First-principles data

## amorphous In2O3, O atom (bonded to 3 In; 3.01 Å from the defect) at an O vacancy (charge +2; the missing O was bonded to 3 In; nearest metals In at 2.2 Å, In at 2.4 Å, In at 2.6 Å, In at 3.0 Å and In at 3.4 Å)
HSE06 on r2SCAN geometries results
remark: such values missed their lab check; a learned potential made the glass
¹⁷O C_Q: 5.46 MHz

## amorphous In-Ga-Zn oxide (In:Ga:Zn = 1:3:6), O atom (bonded to 1 Ga and 3 Zn; 3.65 Å from the defect) at an O vacancy holding one H (charge +1; as H on metal; the missing O was bonded to 1 Ga and 2 Zn; nearest metals Zn at 1.8 Å, Ga at 1.8 Å, Ga at 2.8 Å, Zn at 2.9 Å and Zn at 3.4 Å)
LAK on r2SCAN geometries results
remark: such values missed their lab check; a learned potential made the glass
¹⁷O C_Q: 5.16 MHz